Simulation summary

Crystal & System & Theory & Remark & Adsorption energy (negative if bound) [eV] \\
\hline
trimethyl(pyrrolidino)silane adsorbed on α-cristobalite SiO2(101) with 2.4 OSiMe3 and 2.4 OH per nm² & molecular adsorbate, areal density 0.61 nm⁻² & ωB97M-V//r2SCAN+rVV10 & not checked against measurements; distant slab atoms move, so it may depend on the cell's size; one of several forms of this termination & -0.79 \\